DFT results

MnTiTe<sub>4</sub> (P-3m1), point defect Sn<sub>Ti</sub>, 1/4 substitution / LDA / N(E) within ~0.4 eV of E<sub>F</sub> 0.720 states/eV per atom / electron spin polarization in an energy window around E<sub>F</sub> -24.21 % / maximum spin magnetic moment on a single atom 2.998 μ_B
Nb<sub>2</sub>Ag<sub>2</sub>Se<sub>5</sub>S (Amm2) / HSE06 / N(E) within ~0.4 eV of E<sub>F</sub> 0.056 states/eV per atom
In<sub>3</sub>Fe<sub>2</sub>Hf<sub>3</sub> (P31m), point defect Cd<sub>In</sub>, 1/9 substitution / BLYP / N(E) within ~0.4 eV of E<sub>F</sub> 0.791 states/eV per atom
Zn<sub>2</sub>MgSr<sub>5</sub> (Fmmm), point defect Zr<sub>Sr</sub> (9-fold site), 1/20 substitution / r²SCAN / N(E) within ~0.4 eV of E<sub>F</sub> 1.040 states/eV per atom
Ni<sub>5</sub>Pd<sub>7</sub>Co<sub>2</sub> (P3m1), point defect Au<sub>Ni</sub> (site 5 of 5), 20% Au substitution / WC / N(E) within ~0.4 eV of E<sub>F</sub> 1.394 states/eV per atom / electron spin polarization in an energy window around E<sub>F</sub> -61.92 % / total magnetic moment per cell 8.774 μ_B / maximum spin magnetic moment on a single atom 1.998 μ_B
Au3Ag4In5 (Cm), Cd substituting for In (next to 4 Ag, 2 Au and 3 In), 1 in 15 / vdW-DF2 / N(E) within ~0.4 eV of E<sub>F</sub> 0.279 states/eV per atom
W<sub>3</sub>NbS<sub>6</sub>Se<sub>2</sub> (Imm2), vanadium substitutional on W (next to 6 S), 1/6 substitution / vdW-DF3-opt2 / N(E) within ~0.4 eV of E<sub>F</sub> 0.365 states/eV per atom
Ba4BiP (P4/mmm) / WC / N(E) within ~0.4 eV of E<sub>F</sub> 1.032 states/eV per atom
Ta<sub>9</sub>AsTe<sub>17</sub> (Cm) / r²SCAN+D3(BJ) / N(E) within ~0.4 eV of E<sub>F</sub> 0.371 states/eV per atom
ZnCuY (P31m) / SOGGA / N(E) within ~0.4 eV of E<sub>F</sub> 0.704 states/eV per atom
ZnCuLaMg (F-43m), point defect Ag<sub>Mg</sub>, 1/8 substitution / r²SCAN+SOC / N(E) within ~0.4 eV of E<sub>F</sub> 0.529 states/eV per atom
Ti<sub>2</sub>CaO<sub>4</sub> (Cmcm), point defect Re<sub>Ti</sub>, 1/12 substitution / PBEsol / N(E) within ~0.4 eV of E<sub>F</sub> 0.383 states/eV per atom
ZrIrSn (P-62c), In substituting for Sn, 1 in 12 / r²SCAN / N(E) within ~0.4 eV of E<sub>F</sub> 0.347 states/eV per atom
Fe<sub>4</sub>MoTa (F-43m), point defect Re<sub>Mo</sub>, 1/4 substitution / PBEsol / N(E) within ~0.4 eV of E<sub>F</sub> 1.391 states/eV per atom / electron spin polarization in an energy window around E<sub>F</sub> 4.06 % / total magnetic moment per cell 15.72 μ_B / maximum spin magnetic moment on a single atom 1.098 μ_B
Ag<sub>6</sub>Ca<sub>5</sub>Sr (P2/m), point defect Vac<sub>Ca</sub><sup>×</sup> (site 1 of 3), calculated in a cell of 24 atoms / HSE06 / N(E) within ~0.4 eV of E<sub>F</sub> 0.503 states/eV per atom
Fe<sub>3</sub>Sr<sub>2</sub>O<sub>3</sub>S<sub>2</sub> (Pbam), point defect Vac<sub>O</sub><sup>×</sup> (3-fold site), calculated in a cell of 40 atoms / LDA / N(E) within ~0.4 eV of E<sub>F</sub> 0.609 states/eV per atom / electron spin polarization in an energy window around E<sub>F</sub> -47.82 % / total magnetic moment per cell 41.13 μ_B / maximum spin magnetic moment on a single atom 3.145 μ_B